Computed values

We ran r²SCAN-D4/SMD//B3LYP-D4 on water-induced Ge–O bond scission in the SiGe-oxide model cluster Ge(OH)2F-OSiH3 in aqueous media (+3 explicit H2O, pure H2O, associative) (remark: this method missed its lab check) and found that its free energy of the pre-reaction complex with respect to the isolated reactants at 25 °C is 4.4 kJ/mol, its G_rel of the 1st TS (forming Ge–O bond, 25 °C, zero at separated reactants) is 14.5 kJ/mol, its Gibbs energy change from the separated reactants to the first intermediate (adduct) at 25 °C is -10.9 kJ/mol, its free energy of intermediate 2 (an adduct) with respect to the isolated reactants at 25 °C is 1.4 kJ/mol, its Gibbs energy ΔG at 25 °C of the third intermediate (an adduct) referenced to infinitely separated reactants is 6.5 kJ/mol and its free energy of the Ge–O bond-breaking transition state TS4 relative to the isolated reactants at 25 °C is 19.3 kJ/mol.
We ran transition-state theory on r²SCAN-D4//PBE0-D3(BJ) on the gas-phase reaction SiPh(OMe)3 → SiHPh(OMe)2 + HCHO (remark: not checked against measurements) and found that its log10 k_uni (s⁻¹) in the high-pressure limit at 200 °C is -19.9, its log10 k_uni (s⁻¹) in the high-pressure limit at 300 °C is -14.1 and its log10 k_uni (s⁻¹) in the high-pressure limit at 400 °C is -10.1.
When the oxidation of the Si–H bond in the SiGe cluster model Si(GeH3)2(OH)–H by HO2⁻ in water (reactants plus 3 explicit H2O, etchant conc. 1 M, multistep oxidative route) is calculated with ωB97M-V/SMD//B3LYP-D4 (remark: this method missed its lab check; probably too high, as this functional overestimates saddles with a long O-O bond), the gas-phase electronic contribution to the activation free energy at 25 °C is 37.0 kJ/mol, the continuum solvation component of the Gibbs free energy barrier at 25 °C is 26.5 kJ/mol, the zero-point correction to the Gibbs free energy barrier at 25 °C is -2.9 kJ/mol, the thermal enthalpy contribution to ΔG‡ at 25 °C is -4.2 kJ/mol and the entropy correction (-TΔS) to the Gibbs activation energy at 25 °C is 13.5 kJ/mol.
When the reaction SiMe2(NMe2)2 → SiC6H18N2(H)* (in which the surface's O-H bond parts, with what it took from the surface in brackets; SiMe2(NMe2)2 = bis(dimethylamino)dimethylsilane) on non-crystalline RuO2 skin on Ru(0001) carrying 3.8 OH groups per nm² (native oxide of ruthenium, modelled) (1.57 nm² of surface per supercell) is calculated with optB88-vdW//r²SCAN+rVV10 (remark: not checked against measurements; its electronic state is in doubt; one patch of a glass that a learned potential made), the reaction energy with the products still adsorbed, referenced to the separated reactants is -1.80 eV.
We ran HSE06 + transition-state theory with r²SCAN prefactors on interstitial H in amorphous In-Zn oxide (In:Zn = 2:1) (mean over sites) (remark: a learned potential made the glass; not checked against measurements; in r2SCAN it would probably ionise first at some sites; a larger cell would probably lower r2SCAN's barrier at some sites) and found that its log10 of the jump rate in Hz at 100 °C, lowest-barrier H hop between metal neighbours, charge state -1 is 0.2, its log10 of the jump rate in Hz at 250 °C, lowest-barrier H hop between metal neighbours, charge state -1 is 3.9 and its log10 of the jump rate in Hz at 400 °C, lowest-barrier H hop between metal neighbours, charge state -1 is 6.0.
We ran hybrid DFT (HSE06) on a Sn dopant on a Si site adjacent to a vacancy on the O sublattice in low quartz (silica) (μ_tot(q = +1) = 1 μB, μ_tot(q = 0) = 0 μB) (remark: one charge is never the lowest (negative U); such energies were too low in their lab check) and found that its vertical optical emission energy, conduction band to defect, charge +1 before capture is 3.57 eV and its vertical optical ionization energy, hole to the valence band, initial charge state +1 is 4.25 eV.
When B1-phase GaN with Er occupying 41.7% of cation sites (zero pressure, one Ga28Er20N48 SQS) is calculated with DFT (LDA) (remark: not checked against measurements), the cell length a is 4.519 angstrom.
When a TiO2/ZrO2 superlattice (rutile phase, (100) stacking) (3/3 cation-layer stacking, stress-free, P2 symmetry, ideal rutile axes) is calculated with DFT (LDA) (remark: the same calculation in r2SCAN+rVV10 missed its lab check; the cell is polar, so this may be a frozen ferroelectric's response; undoped rutile TiO2 comes out much too soft), the ω_soft (E ∥ a) is 164 cm^-1, the soft-mode frequency along the b axis is 186 cm^-1, the frequency of the soft mode polarized along c is 269 cm^-1, the Δε_soft/ε_ion along a is 0.17, the fractional soft-mode contribution to ε_ion along b is 0.61 and the ratio of the soft-mode dielectric strength to the ionic permittivity along c is 0.52.
When an isolated Nb⁰–La⁰ atom pair (lowest state found, head-on (180° c.m. scattering), c.m. energies) is calculated with scalar-relativistic MP2 (remark: not checked against measurements; far from CCSD(T), as second order isn't enough), the internuclear separation at closest approach for E = 3 eV is 1.774 angstrom and the internuclear separation at closest approach for E = 10 eV is 1.654 angstrom.
We ran optB88-vdW//rev-vdW-DF2 on CH3C(CH)O adsorbed on Ni(111) (remark: the same calculation in rev-vdW-DF2 missed its lab check) and found that its ΔE_form with CH4, H2O and H2 gases as the energy reference is 2.63 eV.
We ran DFT (PBEsol) on O-doped wurtzite Al0.75Sc0.25N with O on 6.25% of anion sites and charge-compensating vacancies on 2.08% of cation sites ((0001) thin film under +2% biaxial strain, one quasirandom Al35Sc12N45O3 supercell) (remark: the same calculation in r2SCAN+rVV10 missed its lab check) and found that its electromechanical coupling factor kt² is 26.2 %.
We ran ωB97X-D3(BJ) on the pre-reaction complex of the gas-phase protolysis TiCl4 + CH3OH → Ti(CH3O)Cl3 + HCl (S = 0) and found that its d(H–Cl) for the bond formed by the reaction is 2.59 angstrom and its Mayer bond index of the H-Cl bond that the reaction creates is 0.02.